Calculated properties

Task: estimate the DFT-PBEsol result for the (001) surface of ScInN2 (I41/amd) (9.1 Å film).
Answer: surface energy 1.10 J/m²

Q: What does SevenNet-l3i5 (machine-learned potential) give for the Mg<sub>5</sub>Ge(10-10) surface (R32) (7.8 Å thick film)?
A: The surface energy is 0.44 J/m².

Q: What does DFT-PBE give for the (110) surface of In2Si2O7 (C2/m) (10.4 Å film) (remark: doubtful: it includes the strain energy of another functional's geometry)?
A: The surface energy is 0.70 J/m².

Q: What does DFT-PBEsol give for the TiTaAl<sub>4</sub>(010) surface (Amm2) (7.8 Å thick film)?
A: The surface energy is 1.96 J/m².

Q: What does DFT-PBEsol give for the GdFe<sub>2</sub>Ge<sub>2</sub>(100) surface (I4/mmm) (8.0 Å thick film)?
A: The surface energy is 1.87 J/m².

Task: estimate the DFT-PBEsol result for the Mn<sub>2</sub>CoAu(110) surface (P4/mmm) (4.2 Å thick film) (remark: not the ground state).
Answer: surface energy 1.85 J/m²

Task: estimate the DFT-PBE result for the (11-20) facet of LiInTe<sub>2</sub> (lithium indium telluride) (P3m1) (6.9 Å thick film).
Answer: surface energy 0.21 J/m²

Task: estimate the DFT-PBE result for the Pb<sub>5</sub>S<sub>3</sub>Se<sub>2</sub>(11-20) surface (R-3m) (6.3 Å thick film) (remark: doubtful: it includes the strain energy of another functional's geometry).
Answer: surface energy 0.53 J/m²